Computed values

At the r²SCAN+rVV10 level, potassium tetraselenotungstate [No. 62] shows a shortest W–Se bond length of 2.30 Å and a shortest K–Se bond length of 3.23 Å.
According to r²SCAN+rVV10 shifted to the HSE06 gap, ZnTl2GeTe4 [No. 121] has a calculated absorption onset relative to the band gap of 0.48 eV, a photon energy hν at the 10 per micron onset of direct absorption of 1.75 eV, a linear absorption coefficient (direct transitions, 589 nm) of 20 per μm and a limiting efficiency of a 0.5-micrometre-thick solar cell based on the direct absorption spectrum of 15.5 %.
At the r²SCAN+rVV10 level, PbCdI4 [C2/m] shows an E_above_hull of 16 meV atom⁻¹, an atomization energy per atom of 2.41 eV per atom, a crystallographic density Dx of 5.82 g/cm3 and a formation enthalpy with spin-orbit coupling of -0.655 eV per atom.
According to r2SCAN, Ca(BF4)2 [C2/m] has a mh* along b of 8.6 m₀, a hole effective mass along [001] of 24 m₀ and an effective hole mass mh along the reciprocal axis a* of 39 m₀.
At the r2SCAN level, Rh6CoV2 [No. 69] shows a ρλ along the worst axis of 12.3 ×10⁻¹⁶ Ω m² and a spin polarisation of the current of -12 %.
According to r2SCAN, Ru2ScGe2 [No. 139] has a volume-normalised absorption cross-section of a small spherical particle in water over 400–700 nm of 15 μm²/μm³ and a volume-normalised absorption cross-section of a small spherical particle in water over 700–1350 nm of 7.7 μm²/μm³.
At the r²SCAN+rVV10 level, TcHBrCl6 [P1] shows an electron mass 9° off the [01−1] direction of 7.5 m₀ and an electron mass 12° off the [111] direction of 27 m₀.
According to r²SCAN+rVV10, SrCaPu2Te4 [P2/m] has a net magnetization of 0.00 μB per atom.
According to r2SCAN, ScZr2Zn6 [P6/mmm] has an imaginary part of the dielectric constant due to interband transitions at 0.5 eV of 61, an imaginary part of the dielectric constant due to interband transitions at 0.75 eV of 25, an imaginary part of the dielectric constant due to interband transitions at 1 eV of 24, an imaginary part of the dielectric constant due to interband transitions at 1.25 eV of 22, an imaginary part of the dielectric constant due to interband transitions at 1.5 eV of 21 and an imaginary part of the dielectric constant due to interband transitions at 2 eV of 13.
According to r2SCAN, Mg4Ca3 [No. 176] has an unscreened plasma frequency of 3.60 eV, an RMS Fermi velocity of 4.54 ×10⁵ m/s, a ρ0 × λ of 18.6 ×10⁻¹⁶ Ω m², a lowest plasma frequency ωp of 3.51 eV, a maximum plasma frequency of 3.76 eV and a resistivity–mean free path product along the best axis of 16.4 ×10⁻¹⁶ Ω m².
At the r²SCAN+rVV10 level, InMgKBr6 [No. 163] shows a highest nuclear quadrupole resonance frequency of bromine of 87.7 MHz.
According to r2SCAN, AlCa8 [No. 139] has a PDOS(EF) of calcium 3d orbitals per eV per atom of Ca of 0.52 and a PDOS(EF) of aluminum 3p orbitals per eV per atom of Al of 0.50.
According to r2SCAN, AuCu3-type In3U has a number of electrons in occupied 5p states per In atom of 1.8 and a centre of gravity of the occupied In 5p states with respect to the Fermi energy of -2.93 eV.
At the r2SCAN level, Zn2TiZr3 [No. 123] shows a bulk modulus of 105 GPa.
At the r²SCAN+rVV10 level, CoCeRbSe3 [No. 63] shows a shortest Co–Se bond length of 2.41 Å, a shortest Ce–Se bond length of 2.90 Å and a shortest Rb–Se bond length of 3.41 Å.
According to r2SCAN, Ag4Ba3Ge2 [No. 12] has a Fermi-level density of states of 0.49 per eV per atom.
At the r²SCAN+rVV10 level, HgS2O6F2 [P-3] shows a magnitude of the O quadrupole coupling constant of 8.20 MHz, a highest nuclear quadrupole resonance frequency of oxygen of 2.44 MHz, an EFG Vzz (F) of 24.4 ×10²¹ V/m² and an electric field gradient asymmetry η at the fluorine nucleus of 0.00.
At the r2SCAN level, thallium tetrafluoroaluminate [No. 15] shows a number of electrons in occupied 6s states per Tl atom of 1.8, an occupied Tl 6s band center relative to the valence band maximum of -1.61 eV, a number of electrons in occupied 6p states per Tl atom of 0.5, an occupied Tl 6p band center relative to the valence band maximum of -3.13 eV, a number of electrons in occupied 3p states per Al atom of 0.5 and an occupied Al 3p band center relative to the valence band maximum of -4.72 eV.
At the r²SCAN+rVV10 level, Ba2MgAg3Bi4 [P-4m2] shows a PDOS(EF) of barium 5d orbitals per eV per atom of Ba of 0.089, a PDOS(EF) of silver 4d orbitals per eV per atom of Ag of 0.024, a PDOS(EF) of bismuth 6s orbitals per eV per atom of Bi of 0.017 and a PDOS(EF) of bismuth 6p orbitals per eV per atom of Bi of 0.18.
At the r2SCAN level, In2Ag6Mg [No. 136] shows a spectral width of the hyperbolic regime of 0.00 eV and an average interband contribution to Im(ε) in the 800–2500 nm range of 26.
At the r2SCAN level, ZnPd5Y6 [No. 65] shows an imaginary part of the dielectric constant due to interband transitions at 0.5 eV of 59, an imaginary part of the dielectric constant due to interband transitions at 0.75 eV of 21, an imaginary part of the dielectric constant due to interband transitions at 1 eV of 13, an imaginary part of the dielectric constant due to interband transitions at 1.25 eV of 11, an imaginary part of the dielectric constant due to interband transitions at 1.5 eV of 9.3 and an imaginary part of the dielectric constant due to interband transitions at 2 eV of 7.9.
At the r2SCAN level, Ir5Ru4Nb4 [No. 87] shows an unscreened Drude plasma frequency ħω_p of 3.41 eV, a minimum principal-axis bare plasma energy ħω_p,min of 2.93 eV, a lowest bulk plasmon energy of 13.41 eV, a fraction of incident sunlight absorbed by an opaque specimen of 35 %, a visible light transmission (VLT) through a 10 nm film of 9 % and a spectral width of the hyperbolic regime of 0.00 eV.
According to r²SCAN+rVV10, InPdTe4 [No. 12] has an elastic stiffness constant C11 of 96.9 GPa, an elastic stiffness constant C12 of 29.0 GPa, an elastic stiffness constant C13 of 49.1 GPa, an elastic stiffness constant C22 of 102 GPa, an elastic stiffness constant C23 of 41.7 GPa and an elastic stiffness constant C33 of 62.4 GPa.
According to r²SCAN+rVV10, Cs4La3ErS8 [R-3m] has a me* of 0.62 m₀.
According to r2SCAN, GaPtScGe [No. 36] has an average Bader charge of Sc of 1.59 e, an average Bader charge of Pt of -1.51 e, an average Bader charge of Ga of 0.16 e and an average Bader charge of Ge of -0.23 e.
According to r2SCAN, Na5InO4 [Pbca] has an E_f of -1.57 eV per atom.
According to r²SCAN+rVV10, C12H11BrN2O2S [No. 2] has a shortest C–S bond length of 1.72 Å and a shortest H–Br bond length of 2.27 Å.
According to r2SCAN, Ca5P3 [No. 193] has a saturation magnetization of 0.057 T and a spin polarization of the density of states at the Fermi level of 7 %.
According to r2SCAN, BeCa2N2 [No. 139] has a me* of 0.36 m₀.
At the r²SCAN+rVV10 shifted to the HSE06 gap level, HfNa2Br6 [No. 162] shows an ordinary-ray index of refraction at a wavelength of 589 nm of 1.91 and a n (E ∥ c, λ = 589 nm) of 1.92.
According to r2SCAN, Bi2CuPd8 [No. 12] has an imaginary part of the dielectric constant due to interband transitions at 0.5 eV of 95, an imaginary part of the dielectric constant due to interband transitions at 0.75 eV of 57, an imaginary part of the dielectric constant due to interband transitions at 1 eV of 39, an imaginary part of the dielectric constant due to interband transitions at 1.25 eV of 29, an imaginary part of the dielectric constant due to interband transitions at 1.5 eV of 22 and an imaginary part of the dielectric constant due to interband transitions at 2 eV of 17.
At the r2SCAN level, W4Nb5 [No. 139] shows an unscreened Drude plasma frequency ħω_p of 6.59 eV, a minimum principal-axis bare plasma energy ħω_p,min of 6.09 eV, a lowest bulk plasmon energy of 14.38 eV, a LSPR quality factor −ε′/ε″ (λ = 633 nm) of 0.10, a fraction of incident sunlight absorbed by an opaque specimen of 33 % and a visible light transmission (VLT) through a 10 nm film of 19 %.